Mg₂Pt₄In₃ (Cmce)
functional: DFT-r2SCAN
colour parameter L*: 82
CIELAB a*: 1
color parameter b*: 8
chroma (C*_ab): 8

BaSrIn6 (Pmm2)
functional: DFT-r2SCAN
colour parameter L*: 83
CIELAB a*: 0.00
color parameter b*: -1
chroma (C*_ab): 1

SrLaSe₂ (R3̄m)
functional: r2SCAN+rVV10
colour parameter L*: 41
CIELAB a*: 10
color parameter b*: 6
chroma (C*_ab): 11

CaNiCu₂ (R3̄m)
functional: DFT-r2SCAN
colour parameter L*: 79
CIELAB a*: 0.00
color parameter b*: 1
chroma (C*_ab): 1

LaAg₂In₂ (I4/mmm)
functional: DFT-r2SCAN
colour parameter L*: 76
CIELAB a*: 6
color parameter b*: -1
chroma (C*_ab): 6

ZrPt₄Al₃ (R3̄m)
functional: DFT-r2SCAN
colour parameter L*: 80
CIELAB a*: -2
color parameter b*: 10
chroma (C*_ab): 10

La2Ni4AuAs3 (P-4m2)
functional: DFT-r2SCAN
colour parameter L*: 74
CIELAB a*: -1
color parameter b*: 3
chroma (C*_ab): 3

RuPtGaAl (F4̄3m)
functional: DFT-r2SCAN
colour parameter L*: 72
CIELAB a*: 2
color parameter b*: 0.00
chroma (C*_ab): 2

Ag₃Au₃In (P6₃/m)
functional: DFT-r2SCAN
colour parameter L*: 92
CIELAB a*: -4
color parameter b*: 17
chroma (C*_ab): 18

LiIrSn₄ (I4/mcm)
functional: DFT-r2SCAN
colour parameter L*: 81
CIELAB a*: 1
color parameter b*: 0.00
chroma (C*_ab): 1

CaAgAuAl₂ (Imm2)
functional: DFT-r2SCAN
colour parameter L*: 85
CIELAB a*: 1
color parameter b*: 9
chroma (C*_ab): 9

Ti2Nb2VB6 (Cmmm)
functional: DFT-r2SCAN
colour parameter L*: 78
CIELAB a*: 0.00
color parameter b*: 7
chroma (C*_ab): 7

AgNiF₄ (Cmmm)
functional: r2SCAN+U
colour parameter L*: 38
CIELAB a*: -3
color parameter b*: 2
chroma (C*_ab): 4

Ruddlesden–Popper Na₂Eu₂Ti₃O₁₀
functional: DFT-r2SCAN
colour parameter L*: 41
CIELAB a*: 0.00
color parameter b*: -7
chroma (C*_ab): 7

Sc₈Ru₂Ga (Imm2)
functional: DFT-r2SCAN
colour parameter L*: 77
CIELAB a*: 0.00
color parameter b*: 1
chroma (C*_ab): 1

La₆Ir₂Se₃S (C2/m)
functional: r2SCAN+rVV10
colour parameter L*: 58
CIELAB a*: -4
color parameter b*: -14
chroma (C*_ab): 14

MoZn₅Al₈ (I4̄m2)
functional: DFT-r2SCAN
colour parameter L*: 85
CIELAB a*: -2
color parameter b*: -1
chroma (C*_ab): 2

UOBr (R3̄m)
functional: r2SCAN+rVV10
colour parameter L*: 49
CIELAB a*: 8
color parameter b*: 16
chroma (C*_ab): 18

Y₂Pd₂In (P4/mbm)
functional: DFT-r2SCAN
colour parameter L*: 75
CIELAB a*: 2
color parameter b*: 0.00
chroma (C*_ab): 2

CaLa₂Pt₉ (R3̄m)
functional: DFT-r2SCAN
colour parameter L*: 80
CIELAB a*: 0.00
color parameter b*: 5
chroma (C*_ab): 5

NbSiTe (P4/nmm)
functional: r2SCAN+rVV10
colour parameter L*: 71
CIELAB a*: -3
color parameter b*: -2
chroma (C*_ab): 4

SrLa2Ag6 (P6/mmm)
functional: DFT-r2SCAN
colour parameter L*: 82
CIELAB a*: -4
color parameter b*: 11
chroma (C*_ab): 12

Pd₃VSe₄ (P4̄3m)
functional: r2SCAN+rVV10
colour parameter L*: 61
CIELAB a*: 18
color parameter b*: -5
chroma (C*_ab): 19

LaMgPt₄ (F4̄3m)
functional: DFT-r2SCAN
colour parameter L*: 78
CIELAB a*: 0.00
color parameter b*: 0.00
chroma (C*_ab): 0.00